First-principles data

Formula	Space group	Case	Theory	Result
TiWMoCo5	Amm2	-	SevenNet-l3i5 (machine-learned potential)	atomic volume 12.4 A^3/atom
CrPS4	C2/m	2D slab, 1-layer-thick film	r²SCAN+rVV10	⟨dNN⟩ 2.099 Å; distance between the outermost atomic planes 3.708 Å; a-axis length 7.258 Å; b lattice parameter 10.83 Å